{"formula": "GaAs:Se (F-43m, N_Se = 8.1×10²⁰ cm⁻³, 3.7% of As sites)", "case": "periodic neutral impurities, r2SCAN lattice of the undoped host, spin-orbit coupling neglected", "xc": "LAK on r2SCAN geometries", "remark": "not checked against measurements", "shift on doping of the lowest level into which the conduction band edge splits [eV]": -0.167, "spectral weight of the lowest level into which the conduction band edge splits [%]": 80, "shift on doping of the second-lowest level into which the conduction band edge splits [eV]": 0.213, "spectral weight of the second-lowest level into which the conduction band edge splits [%]": 19}
{"formula": "reaction Al(CH3CH(CH2)CH3)2(dmap)* → Al(CH3CH(CH2)CH3)(dmap)* + CH3CH(CH2)CH3* on Al/Ni-terminated NiAl(110)", "case": "dmap: 1-dimethylamino-2-propoxide", "xc": "r2SCAN+rVV10//rev-vdW-DF2", "remark": "the same calculation in rev-vdW-DF2 missed its lab check", "activation barrier from the adsorbed reactant [eV]": 0.46, "energy of the transition state relative to the gas-phase reactant [eV]": -1.50}
{"formula": "gaseous CF3CCF3", "xc": "ωB97M-V//ωB97X-D3(BJ)", "remark": "not checked against measurements", "adiabatic ionization energy (the cation is rearranged) [eV]": 7.94}
{"formula": "hydroxylated α-cristobalite SiO2(101) with 4.9 single silanols per nm²", "case": "reaction O-SiH3* + H2O2 → O-SiH2(OH)* + H2O (oxidant's insertion; following O-H* + SiH3(NiPr2) → O-SiH3* + HNiPr2; the grafted Si is bonded to one O of the surface), cell cross-section 1.63 nm² parallel to the surface", "xc": "HSE06-D3(BJ)//r2SCAN+rVV10", "remark": "not checked against measurements", "adsorption energy before reaction (negative if bound) [eV]": -0.65, "reaction energy (from the separated reactants to the separated products) [eV]": -5.02, "reaction energy (from the separated reactants to the adsorbed products, before desorption) [eV]": -5.47, "desorption energy of the gaseous product [eV]": 0.45}
{"formula": "clean Si(111)-2×2 with adatoms", "case": "band of the antisymmetric Si-H stretch of SiH3 bonded to Si (4 modes per cell) at the reacting site after the step Si2H6(g) → SiH3* + SiH3* (at an adatom and the nearest rest atom (bare Si and bare Si)), cell covering 1.5 square nanometres", "xc": "r2SCAN+rVV10", "remark": "the product may have lower forms", "harmonic wavenumber (intensity-weighted mean) [cm-1]": 2207, "anharmonic wavenumber (Morse estimate) [cm-1]": 2129, "harmonic wavenumber with D in place of H [cm-1]": 1594}
{"formula": "4H-SiC", "sg": "P63mc", "case": "vanadium (V, which isn't a vacancy) on Si's site, on the quasi-cubic site of Si, net spin 0 μB at charge +1 and 1 μB at charge 0", "xc": "HISS + one-dimensional multiphonon theory with HSE06 coupling", "remark": "such values missed their lab check badly, and real capture can be far faster", "direct multiphonon capture cross-section at 300 K (hole capture at charge 0) [cm²]": 3.5e-18}
{"formula": "a-InGaZnO4 (cooling rate 270 K/ps)", "case": "O atom (bonded to 3 In; 2.48 Å from the defect) at an O vacancy holding two H (charge +2; as one H on metal and a hydroxyl; the missing O was bonded to 2 In and 1 Ga; nearest metals Ga at 1.8 Å, In at 2.4 Å, Zn at 2.9 Å, In at 3.0 Å and In at 3.7 Å)", "xc": "r2SCAN meta-GGA", "remark": "not checked against measurements; a learned potential made the glass; without the cell's charged background, about 0.2 eV higher per unit of positive charge; with the core hole its sign may differ", "initial-state O 1s binding-energy shift (relative to its element's mean in the defect-free film) [eV]": 0.26, "initial-state O 1s binding-energy shift (relative to the same atom without the defect) [eV]": 0.28}
{"formula": "a free-standing (112) film of 8 cation layers cut from tetragonal (P42/nmc) Hf0.5Zr0.5O2", "case": "indexed on a 3.6 × 3.6 × 5.2 Å cell, Hf and Zr in alternate planes, in-plane lattice relaxed, with areas as cut, bare", "xc": "r2SCAN+rVV10", "remark": "not checked against measurements; the film left that phase as it relaxed, and what it became depends on the search", "mean bond length of O bound to 2 cations (at the surface) [Å]": 2.00, "mean Bader charge of O bound to 2 cations (at the surface) [e]": -1.26, "mean bond length of O bound to 3 cations (at the surface) [Å]": 2.11, "mean Bader charge of O bound to 3 cations (at the surface) [e]": -1.31}
{"formula": "gas-phase dissociative electron attachment e⁻ + c-C4F8O → C4F7O (SMILES F[C]1OC(F)(F)C(F)(F)C1(F)F) + F⁻", "case": "parent molecule: octafluorotetrahydrofuran", "xc": "r2SCAN-D4//ωB97X-D3(BJ)", "remark": "not checked against measurements", "thermochemical threshold energy at 0 K [eV]": 1.76}
{"formula": "bare, unpassivated (0001) surface of the α polymorph of Al2O3", "case": "surface O atom (bonded to H and 3 Al; donating an H bond to O; 0.1 Å below the adsorbate-free surface's top heavy atom) beside reacted HCOOH (split into CHO2 (on Al) and H (on O)), coverage 0.73 × 10¹⁴ cm⁻²", "xc": "HSE06 ΔSCF on r2SCAN+rVV10 geometries", "remark": "other products may be lower", "core-level O 1s binding energy (from the vacuum level of the adsorbate-free surface, calibrated to one measured line) [eV]": 537.13, "core-level O 1s binding-energy shift (relative to the substrate's own line) [eV]": 1.90}
{"formula": "bare (110) face of tungsten", "case": "reaction [Cl]* + Hf(NMe2)4 → NMe2* + [Cl]Hf(NMe2)3 (Hf(NMe2)4 = tetrakis(dimethylamido)hafnium) at a full inhibitor layer of trichloro(propyl)silane (bound by Si(nPr)Cl3 → SiC3H7* + 3 Cl*; 1.3 per nm²), cell footprint 1.48 nm²", "xc": "rev-vdW-DF2//r2SCAN+rVV10", "remark": "not checked against measurements; from a constrained structure, not a true saddle", "transition-state energy (relative to the separated reactants) [eV]": -0.60, "activation barrier (from the adsorbed state) [eV]": 0.57}
{"formula": "rutile SnO2(110) fluorinated to 4.7 terminal and 4.7 bridging F/nm² and then modified by replacing 2.3 O/nm² at 2 F per O removed", "case": "reaction O(surface) + 2 HF(g) → 2 F(surface) + H2O(g), simulation cell with a 1.29 nm² cross-section parallel to the surface", "xc": "rev-vdW-DF2//r2SCAN+rVV10", "remark": "not checked against measurements; a rebuilt layer, which a real surface needn't reach; sensitive to the slab's thickness", "mean reaction energy (from zero up to this coverage) [eV]": -0.15, "mean reaction energy (from 1.6 per nm² up to this coverage) [eV]": -0.49}
{"formula": "c-indium(III) oxide", "case": "Ni_In defect, defect charge -1, spin quantum number 1, In lattice site coordinated to 6 O, ⟨d⟩ = 2.18 Å, point symmetry approx. S6", "xc": "r2SCAN on HSE06 geometries", "net spin on all the In atoms [electrons]": 0.01, "net spin on all the Ni atoms [electrons]": 1.70, "net spin on all the O atoms [electrons]": 0.29}
{"formula": "gaseous tetrachlorooxomolybdenum (MoOCl4)", "case": "Cl atom (bonded to Mo; one of 4 alike), isolated molecule", "xc": "r2SCAN ΔSCF on r2SCAN+rVV10 geometries", "remark": "its lab check passed, but lacked some of these elements", "core-level Cl 2p3/2 binding energy (from the vacuum level, calibrated to one measured line) [eV]": 205.79, "core-level Cl 2p3/2 binding-energy shift (relative to Cl bonded to H in gaseous HCl) [eV]": -1.60, "initial-state part of the Cl 2p3/2 shift (relative to Cl bonded to H in gaseous HCl) [eV]": 0.39, "final-state (screening) part of the Cl 2p3/2 shift (relative to Cl bonded to H in gaseous HCl) [eV]": -1.99}
{"formula": "a-InGaZnO (In:Ga:Zn = 1:1:4)", "case": "O atom (bonded to 2 Ga and 1 Zn; 2.81 Å from the defect) at interstitial H (charge -1; as H on metal; nearest metals Ga at 1.5 Å, In at 2.3 Å, Zn at 2.5 Å, Zn at 2.5 Å and Zn at 3.1 Å)", "xc": "r2SCAN meta-GGA", "remark": "such values missed their lab check; a learned potential made the glass; usually not the lowest form at this charge; includes a lasting rearrangement of the glass", "quadrupole coupling C_Q of ¹⁷O [MHz]": 4.93, "field-gradient asymmetry η": 0.44}
{"formula": "β-Si3N4", "sg": "P63/m", "case": "B on Si's site next to C on Si's site, charge 0, spin 1/2, about C1 symmetry, nucleus: C with 3 N at 1.34 to 1.44 Å, part of the defect, 2.57 Å from the atom with the most spin", "xc": "DD-PBE0 on HSE06 geometries", "isotropic ¹³C hyperfine coupling a [MHz]": 0.22, "axial ¹³C hyperfine coupling b (A∥ = a + 2b) [MHz]": 0.86, "net spin on the atom (in its Voronoi cell) [electrons]": -0.001}
{"formula": "AlFI3* → AlI3* + F* on the Al-terminated Al3Ti(110) surface", "xc": "rev-vdW-DF2", "remark": "this method missed its lab check; the path may rise further; only an estimate, as no saddle converged; further bonds break past the saddle", "activation barrier from the adsorbed reactant [eV]": 0.83}
{"formula": "amorphous In-Zn-O with In:Zn = 1:1", "case": "Zn atom (bonded to 4 O; 3.78 Å from the defect) at interstitial H (charge -1; as a hydroxyl; nearest metals In at 2.7 Å, In at 2.7 Å, In at 2.9 Å, In at 3.1 Å and Zn at 3.1 Å)", "xc": "r2SCAN meta-GGA", "remark": "such values missed their lab check; a learned potential made the glass; it may ionize in a larger cell; metals trap two of the electrons, and in HSE06 such forms are almost never as stable as charge +1; includes a lasting rearrangement of the glass", "quadrupole coupling C_Q of ⁶⁷Zn [MHz]": 9.3, "field-gradient asymmetry η": 0.73}
{"formula": "free pair of neutral titanium and mercury atoms", "case": "lowest unrestricted SCF solution located", "xc": "scalar-relativistic r2SCAN", "expectation value of S² (1.3 Å apart)": 6.02, "expectation value of S² (1.4 Å apart)": 6.02, "expectation value of S² (1.5 Å apart)": 6.01, "expectation value of S² (1.6 Å apart)": 6.01, "expectation value of S² (1.8 Å apart)": 6.01, "expectation value of S² (2 Å apart)": 6.01}
{"formula": "gas-phase DEA channel Hf(NH2)2 + e⁻ → Hf(NH2) + NH2⁻", "xc": "r2SCAN-D4//ωB97X-D3(BJ)", "remark": "not checked against measurements; the spin-orbit correction may lower a closed shell slightly too much", "thermochemical threshold energy at 0 K [eV]": 3.64}
{"formula": "H adatom on a freestanding 1T-phase SnSe2 monolayer", "xc": "r2SCAN+rVV10", "remark": "depends on the cell's size; not checked against measurements", "formation energy when neutral (from H2 gas) [eV]": 0.70}
{"formula": "bare Mo(110)", "case": "C atom (in CH3S; bonded to 3 H and S) of reacted MeSH (split into CH3S (on Mo) and H (on Mo)), coverage 0.89 per nm²", "xc": "r2SCAN ΔSCF on r2SCAN+rVV10 geometries", "remark": "not checked against measurements; other products may be lower", "core-level C 1s binding-energy shift (relative to C bonded to 3 H and S in gaseous MeSH, after adding the adsorbate-free surface's work function) [eV]": -2.06, "initial-state part of the C 1s shift (relative to C bonded to 3 H and S in gaseous MeSH, after adding the adsorbate-free surface's work function) [eV]": 1.01, "final-state (screening) part of the C 1s shift (relative to C bonded to 3 H and S in gaseous MeSH, after adding the adsorbate-free surface's work function) [eV]": -3.07}
{"formula": "gaseous SbCl", "case": "name: antimony monochloride", "xc": "ωB97X-D3(BJ)", "Sb-Cl distance [Å]": 2.327}
{"formula": "the gas-phase reaction TeH(SMe) → Te + MeSH", "xc": "PBE0-D3(BJ)", "remark": "not checked against measurements; the saddle lies below the separated products; the products need a change of spin", "activation enthalpy at 298 K (one step) [kJ/mol]": 117.3, "activation entropy at 298 K and 1 bar (one step) [J/(mol K)]": -5}